{"compound": "SrZrPd2", "space_group": "P4/mmm", "system": "(110) surface, 9.6 Å film", "method": "GGA-PBEsol", "DOS within ~0.2 eV of E_F [states/eV per atom]": 0.706}
{"compound": "Mg8Pt2Ni", "space_group": "C2/m", "system": "(110) surface, 8.5 Å film", "method": "WC", "DOS within ~0.2 eV of E_F [states/eV per atom]": 0.418}
{"compound": "Rh8Al", "space_group": "I4/mmm", "method": "HSE", "DOS within ~0.2 eV of E_F [states/eV per atom]": 1.111}
{"compound": "SnTe3", "space_group": "P4/mmm", "system": "(110) surface, 9.4 Å film", "method": "HSE", "DOS within ~0.2 eV of E_F [states/eV per atom]": 0.319}
{"compound": "IrRu₃(0001) surface", "space_group": "P6₃/mmc", "system": "8.6 Å thin film", "method": "DFT-LDA", "DOS within ~0.2 eV of E_F [states/eV per atom]": 1.150}
{"compound": "UCuGe", "space_group": "P-6m2", "method": "r²SCAN", "DOS within ~0.2 eV of E_F [states/eV per atom]": 1.322, "Fermi velocity averaged over the Fermi surface [10⁵ m/s]": 1.267, "degree of spin polarisation around E_F [%]": 83.85, "max. atomic spin moment m_s [μB]": 2.449}
{"compound": "YCo2Si2", "space_group": "I4/mmm", "system": "(100) surface, 11.5 Å film", "method": "HSE", "DOS within ~0.2 eV of E_F [states/eV per atom]": 0.359}
{"compound": "full-Heusler Ru₂TiGe(110) surface", "system": "10.6 Å thin film", "method": "DFT-LDA", "DOS within ~0.2 eV of E_F [states/eV per atom]": 0.501}
{"compound": "Hf4AlP", "space_group": "I422", "method": "MS1", "DOS within ~0.2 eV of E_F [states/eV per atom]": 0.396}
{"compound": "HfPd3", "space_group": "R-3m", "system": "(0001) surface, 11.5 Å film", "method": "HSE", "DOS within ~0.2 eV of E_F [states/eV per atom]": 0.170}
{"compound": "LaSrSi₄(100) surface", "space_group": "I4̄m2", "system": "6.6 Å thin film", "method": "r²SCAN", "DOS within ~0.2 eV of E_F [states/eV per atom]": 0.389}
{"compound": "PtIrLaSi₂(100) surface", "space_group": "P4/nmm", "system": "8.4 Å thin film", "method": "HSE", "DOS within ~0.2 eV of E_F [states/eV per atom]": 0.393}
{"compound": "Ag4Al", "space_group": "I4/m", "system": "(110) surface, 13.5 Å film", "method": "WC", "DOS within ~0.2 eV of E_F [states/eV per atom]": 0.323}
{"compound": "HfScMg", "space_group": "P4/nmm", "method": "GGA-PBEsol", "DOS within ~0.2 eV of E_F [states/eV per atom]": 0.868, "Hill shear modulus [GPa]": 38.03, "polycrystalline Young's modulus (Hill) [GPa]": 94.89, "elastic tensor component C11 [GPa]": 125.5, "elastic tensor component C12 [GPa]": 21.86, "elastic tensor component C13 [GPa]": 45.60}
{"compound": "NiMnGe(001) surface", "space_group": "Pnma", "system": "7.0 Å thin film", "method": "GGA-PBEsol", "DOS within ~0.2 eV of E_F [states/eV per atom]": 0.723, "degree of spin polarisation around E_F [%]": -19.29, "max. atomic spin moment m_s [μB]": 3.492}
{"compound": "InGeTe₃(100) surface", "space_group": "P2₁/m", "system": "11.1 Å thin film", "method": "HSE", "DOS within ~0.2 eV of E_F [states/eV per atom]": 0.325}
{"compound": "MgRh2Zn2", "system": "(100) film, about 14 Å thick (on the ordered crystal's own axes), with Cd for the outermost Zn", "method": "vdW-DF3-opt1", "DOS within ~0.2 eV of E_F [states/eV per atom]": 0.472}
{"compound": "Ni₂MgCa₂(100) surface", "space_group": "Immm", "system": "6.2 Å thin film", "method": "r2SCAN+rVV10", "remark": "doubtful", "DOS within ~0.2 eV of E_F [states/eV per atom]": 0.517}
{"compound": "RuV₈", "space_group": "I4/mmm", "method": "MS-PBEl", "DOS within ~0.2 eV of E_F [states/eV per atom]": 1.252}
{"compound": "TiNbAl6", "space_group": "C2/m", "system": "(010) surface, 5.7 Å film", "method": "r²SCAN", "DOS within ~0.2 eV of E_F [states/eV per atom]": 0.690}
{"compound": "Sn₂SrBa₂Sb₄", "space_group": "C2/m", "method": "GGA-PBEsol", "DOS within ~0.2 eV of E_F [states/eV per atom]": 0.346}
{"compound": "BaZn2Sb2", "space_group": "P-3m1", "method": "DFT-LDA", "DOS within ~0.2 eV of E_F [states/eV per atom]": 0.058}
{"compound": "In₃Yb(111) surface", "space_group": "Pm3̄m", "system": "7.9 Å thin film", "method": "MVS", "DOS within ~0.2 eV of E_F [states/eV per atom]": 0.521}
{"compound": "Ga₂Cu₄Au₅(100) surface", "space_group": "C2/m", "system": "8.5 Å thin film", "method": "HSE", "DOS within ~0.2 eV of E_F [states/eV per atom]": 0.223}